Calculated properties

Compound & Symmetry & Method & Result \\
\hline
IrCo$_3$GeSi$_3$ & R3 & r2SCAN meta-GGA & a 6.383 Å; cell parameter along the c axis 7.926 Å; crystallographic density D$_x$ 9.368 g/cm³; average nearest-neighbour interatomic distance 2.341 Å \\
K$_2$TiTeO$_6$ & Fm-3m & GGA-PBEsol & electron effective mass m* 0.43 mₑ \\